Relaxed structures from a DFT study of WCl5 adsorbed on a free monolayer of WS2

They can include metastable forms and reference structures, such as a clean host or a free molecule. Learned potentials proposed many of the starting structures, and made any amorphous part.

A slab (Cl5S32W17, net moment 1 μB), relaxed in r2SCAN+rVV10 with the first atom held:
54
Lattice="12.6823 0 0 -6.3411 10.9832 0 0 0 24" pbc="T T F"
S 1.585 0.915 5
S 4.756 0.915 5.001
S 7.926 0.916 5.001
S 11.097 0.916 5.001
S 0 3.661 5.002
S 3.171 3.661 5
S 6.342 3.661 5.002
S 9.511 3.662 5.003
S -1.586 6.407 5.003
S 1.585 6.407 5.001
S 4.757 6.407 5.001
S 7.927 6.407 5.004
S -3.171 9.152 5.002
S -0.001 9.153 5.001
S 3.17 9.153 5
S 6.341 9.152 5.002
W 0 1.83 6.563
W 3.171 1.831 6.562
W 6.341 1.831 6.564
W 9.511 1.831 6.563
W -1.586 4.577 6.565
W 1.586 4.576 6.563
W 4.756 4.576 6.563
W 7.926 4.576 6.566
W -3.171 7.322 6.566
W -0.001 7.323 6.563
W 3.171 7.323 6.562
W 6.341 7.322 6.565
W -4.756 10.068 6.563
W -1.586 10.068 6.564
W 1.585 10.068 6.563
W 4.756 10.067 6.562
S 1.587 0.915 8.123
S 4.755 0.916 8.126
S 7.926 0.915 8.126
S 11.095 0.914 8.123
S 0.001 3.661 8.127
S 3.172 3.66 8.123
S 6.34 3.661 8.127
S 9.512 3.66 8.128
S -1.584 6.407 8.128
S 1.585 6.409 8.122
S 4.755 6.406 8.127
S 7.926 6.407 8.128
S -3.171 9.154 8.127
S 0 9.153 8.126
S 3.171 9.153 8.125
S 6.341 9.154 8.127
Cl -0.13 1.561 11.271
Cl 3.053 1.899 11.296
Cl 1.749 4.824 11.269
W 1.27 2.928 12.353
Cl -0.534 3.967 13.35
Cl 2.134 2.433 14.344

A slab (Cl5S32W17, net moment 1 μB), relaxed in r2SCAN+rVV10 with the first atom held:
54
Lattice="12.6823 0 0 -6.3411 10.9832 0 0 0 24" pbc="T T F"
S 1.585 0.915 5
S 4.757 0.914 5
S 7.928 0.913 5
S 11.098 0.915 5
S 0.001 3.662 5.003
S 3.17 3.662 5.002
S 6.341 3.661 4.999
S 9.514 3.661 5
S -1.583 6.407 5.004
S 1.586 6.407 5.005
S 4.755 6.407 5.002
S 7.928 6.407 5
S -3.17 9.153 5.003
S 0.001 9.151 5.004
S 3.171 9.152 5.003
S 6.342 9.153 5
W 0 1.83 6.564
W 3.171 1.831 6.562
W 6.343 1.831 6.561
W 9.513 1.83 6.562
W -1.585 4.576 6.566
W 1.586 4.576 6.567
W 4.757 4.576 6.564
W 7.927 4.575 6.561
W -3.17 7.322 6.564
W 0.001 7.322 6.568
W 3.171 7.322 6.567
W 6.342 7.322 6.562
W -4.756 10.069 6.565
W -1.584 10.068 6.564
W 1.586 10.068 6.566
W 4.756 10.068 6.564
S 1.586 0.917 8.123
S 4.759 0.917 8.122
S 7.927 0.916 8.126
S 11.097 0.915 8.126
S 0 3.66 8.129
S 3.172 3.659 8.128
S 6.343 3.66 8.124
S 9.511 3.66 8.126
S -1.586 6.407 8.129
S 1.586 6.407 8.13
S 4.758 6.407 8.128
S 7.927 6.404 8.122
S -3.17 9.152 8.126
S 0 9.154 8.129
S 3.172 9.154 8.129
S 6.34 9.152 8.123
Cl 3.317 0.26 11.273
Cl 7.778 7.983 11.267
Cl -6.21 10.908 11.29
W -4.43 9.88 12.352
Cl -2.63 8.84 13.357
Cl -5.3 10.372 14.342

A slab (Cl5S32W17, net moment 1 μB), relaxed in r2SCAN+rVV10 with the first atom held:
54
Lattice="12.6823 0 0 -6.3411 10.9832 0 0 0 24" pbc="T T F"
S 1.585 0.915 5
S 4.756 0.916 4.998
S 7.927 0.916 5
S 11.097 0.915 5.002
S -0.001 3.66 5
S 3.17 3.661 4.998
S 6.342 3.661 4.999
S 9.511 3.66 5
S -1.584 6.406 4.997
S 1.586 6.407 4.998
S 4.756 6.408 4.998
S 7.926 6.406 4.998
S -3.171 9.153 4.997
S 0.001 9.152 4.997
S 3.172 9.154 5
S 6.341 9.153 5
W 0 1.83 6.563
W 3.171 1.83 6.561
W 6.342 1.83 6.562
W 9.511 1.831 6.564
W -1.585 4.576 6.561
W 1.585 4.576 6.56
W 4.755 4.577 6.56
W 7.927 4.576 6.562
W -3.169 7.323 6.558
W 0.001 7.322 6.56
W 3.17 7.323 6.561
W 6.341 7.322 6.561
W -4.755 10.068 6.562
W -1.585 10.067 6.558
W 1.586 10.068 6.561
W 4.756 10.068 6.564
S 1.587 0.915 8.125
S 4.757 0.912 8.12
S 7.925 0.914 8.125
S 11.097 0.916 8.127
S 0 3.662 8.124
S 3.17 3.662 8.122
S 6.34 3.662 8.121
S 9.512 3.663 8.126
S -1.585 6.407 8.122
S 1.585 6.407 8.123
S 4.755 6.407 8.123
S 7.93 6.409 8.12
S -3.169 9.152 8.122
S 0 9.152 8.122
S 3.17 9.152 8.125
S 6.342 9.152 8.125
Cl 4.592 2.503 11.325
Cl 6.556 5.712 11.324
Cl 7.784 2.756 11.394
W 6.012 3.839 12.417
Cl 4.223 4.935 13.378
Cl 6.835 3.344 14.426

A slab (Cl5S32W17, net moment 1 μB), relaxed in r2SCAN+rVV10 with the first atom held:
54
Lattice="12.6823 0 0 -6.3411 10.9832 0 0 0 24" pbc="T T F"
S 1.585 0.915 5
S 4.754 0.916 5.002
S 7.923 0.916 5.002
S 11.094 0.915 4.999
S -0.001 3.661 4.999
S 3.17 3.661 5.003
S 6.338 3.661 5.005
S 9.508 3.661 5.002
S -1.587 6.407 4.999
S 1.583 6.407 5.002
S 4.754 6.405 5.003
S 7.924 6.406 5.002
S -3.172 9.152 5
S -0.003 9.152 4.999
S 3.169 9.152 5
S 6.34 9.151 5
W -0.002 1.829 6.56
W 3.169 1.83 6.565
W 6.339 1.83 6.566
W 9.51 1.83 6.563
W -1.588 4.576 6.561
W 1.583 4.575 6.564
W 4.754 4.576 6.567
W 7.924 4.576 6.566
W -3.173 7.322 6.563
W -0.003 7.323 6.564
W 3.169 7.322 6.564
W 6.339 7.322 6.565
W -4.758 10.067 6.562
W -1.588 10.068 6.563
W 1.583 10.068 6.561
W 4.755 10.068 6.56
S 1.582 0.914 8.125
S 4.753 0.914 8.128
S 7.925 0.913 8.127
S 11.096 0.914 8.124
S -0.003 3.658 8.121
S 3.167 3.66 8.129
S 6.339 3.661 8.129
S 9.511 3.661 8.127
S -1.59 6.406 8.122
S 1.583 6.406 8.126
S 4.753 6.408 8.129
S 7.925 6.408 8.128
S -3.173 9.153 8.125
S -0.002 9.155 8.122
S 3.171 9.154 8.121
S 6.339 9.153 8.125
Cl -0.18 5.245 11.268
Cl -1.473 8.178 11.275
Cl 1.717 8.493 11.272
W 0.298 7.142 12.349
Cl 2.083 6.098 13.373
Cl -0.582 7.652 14.331
